crystal & symmetry & system & functional & result \\
\hline
Y2Pt4Al3Sn & C222, #21 & - & MS1 & density of states within about 0.4 eV of the Fermi level 0.453 states/eV per atom \\
zinc & R-3m, #166 & substitutional cadmium (site 1 of 2), x_Cd = 16.7% & AM05 & density of states within about 0.4 eV of the Fermi level 0.270 states/eV per atom \\
Pd5CuSe8 & I-4m2, #119 & - & BEEF-vdW & density of states within about 0.4 eV of the Fermi level 0.511 states/eV per atom \\
YSc2Zn & P4mm, #99 & neutral zinc vacancy, 32-atom host supercell & DFT-HSE06 & density of states within about 0.4 eV of the Fermi level 1.030 states/eV per atom \\
NiAs-type scandium monotelluride & - & hafnium at the scandium position, 1/24 substitution & DFT-PBEsol & density of states within about 0.4 eV of the Fermi level 0.782 states/eV per atom \\
BaPd4B & Pnma, #62 & - & DFT-HSE06 & density of states within about 0.4 eV of the Fermi level 0.229 states/eV per atom \\
La4AgGa & P4/mcc & neutral La vacancy, 24-atom cell & DFT-HSE06 & density of states within about 0.4 eV of the Fermi level 0.942 states/eV per atom \\
Hf6Si2P & P31m, #157 & neutral silicon vacancy, 54-atom host supercell & DFT-PBEsol & density of states within about 0.4 eV of the Fermi level 0.455 states/eV per atom \\
W3Mo4 & I4/mmm, #139 & neutral tungsten vacancy (next to 4 Mo and 4 W), 35-atom host supercell & HISS & density of states within about 0.4 eV of the Fermi level 0.401 states/eV per atom \\
Nb2MoCN2 & P3m1 & Sb substituting for Nb (next to 3 C and 3 N), 1 in 8 & HSEsol+SOC & density of states within about 0.4 eV of the Fermi level 0.084 states/eV per atom \\
Cu2ZnSnSe3Te & Cm, #8 & phosphorus at the tellurium position, 1/4 substitution & N12 & density of states within about 0.4 eV of the Fermi level 0.290 states/eV per atom \\
Ti7VC4 & R3m, #160 & zirconium at the titanium position (site 2 of 3), x_Zr = 7.14% & DFT-PBEsol & density of states within about 0.4 eV of the Fermi level 0.624 states/eV per atom \\
TiAg2Cu3Al4 & Cm, #8 & lithium at the silver position (13-fold site), 1/6 substitution & DFT-PBEsol & density of states within about 0.4 eV of the Fermi level 0.504 states/eV per atom \\
Zr4N3 & P-1, #2 & titanium at the zirconium position (5-fold site), 1/16 substitution & DFT-HSE06 & density of states within about 0.4 eV of the Fermi level 0.315 states/eV per atom \\
A15 Mo3Al & Pm-3n, #223 & niobium at the aluminum position, 1/8 substitution & DFT-r2SCAN & density of states within about 0.4 eV of the Fermi level 0.474 states/eV per atom \\
Zr2RuPd & P4/mmm, #123 & - & TASK & density of states within about 0.4 eV of the Fermi level 0.751 states/eV per atom \\
ScHf3Al8 & P3m1, #156 & neutral nitrogen interstitial, 36-atom host supercell & DFT-r2SCAN & density of states within about 0.4 eV of the Fermi level 0.349 states/eV per atom \\
body-centered cubic vanadium & - & - & DFT-PBEsol & density of states within about 0.4 eV of the Fermi level 1.601 states/eV per atom \\
Y8Pt3PSe4 & R-3m, #166 & neutral yttrium vacancy (next to 1 P, 2 Pt and 3 Se), 32-atom host supercell & DFT-PBEsol & density of states within about 0.4 eV of the Fermi level 0.574 states/eV per atom \\
Hf2Ti5N7 & R-3m, #166 & lead at the titanium position (site 3 of 3), x_Pb = 6.67% & DFT-HSE06 & density of states within about 0.4 eV of the Fermi level 0.251 states/eV per atom \\
YNi5B2 & Immm, #71 & - & DFT-HSE06 & density of states within about 0.4 eV of the Fermi level 0.347 states/eV per atom \\
Ti2Nb2Mo2CoCu & P-4m2, #115 & - & HISS & density of states within about 0.4 eV of the Fermi level 0.536 states/eV per atom; spin polarisation near the Fermi level 17.62 %; largest spin moment on one atom 1.762 μB \\
HfZr2NbN4 & I-4m2 & neutral Nb-on-Zr antisite (site 1 of 2), 32-atom cell & DFT-PBEsol & density of states within about 0.4 eV of the Fermi level 0.387 states/eV per atom \\
Be17Zr2 & R-3m, #166 & yttrium at the zirconium position, 1/4 substitution & r2SCAN+rVV10 & density of states within about 0.4 eV of the Fermi level 0.155 states/eV per atom \\